r²SCAN run on rhombohedral (R3m) InGaZnO4 in which 6.25% of the In is replaced by Pb ([Pb] = 7.7×10²⁰ cm⁻³), layered Ga/Zn ordering, periodically repeated neutral impurities, r2SCAN lattice of the pure host crystal, spin-orbit coupling not included (remark: not checked against measurements; its carriers are neither clearly free nor bound) finished: mean energy of the minority-spin Pb s level in the conduction band (above the valence band edge) = 1.89 eV, bottom of the minority-spin Pb s level in the conduction band (above the valence band edge) = 1.78 eV, top of the minority-spin Pb s level in the conduction band (above the valence band edge) = 1.97 eV, filling of the minority-spin Pb s level in the conduction band = 0.0 %, share on Pb of the minority-spin Pb s level in the conduction band = 30 %